First-principles data

When Sr3Au4Si2 (space group C2/m) is calculated with r2SCAN, the bulk modulus B0 is 63 GPa.
We ran r2SCAN+rVV10 shifted to the HSE06 gap on Ag3Sb2F18 (space group P21/c) and found that its refractive index at 589 nm nearly normal to the bc plane is 1.62, its index of refraction for b-polarized light (589 nm) is 2.01 and its refractive index at 589 nm at 3° to the c axis is 2.05.
When Rb3Tl2US6 (space group C2/m) is calculated with HSE06, the computed single-spin-channel band gap is 1.40 eV.
We ran r2SCAN on SrCuIn (space group C2/m) and found that its Sr-site Vzz is -2.47 ×10²¹ V/m², its strontium electric field gradient (EFG) asymmetry parameter is 0.38, its magnitude of the Sr quadrupole coupling constant is 18.2 MHz, its highest nuclear quadrupole resonance frequency of strontium is 3.00 MHz, its Cu-site Vzz is 6.04 ×10²¹ V/m² and its copper electric field gradient (EFG) asymmetry parameter is 0.55.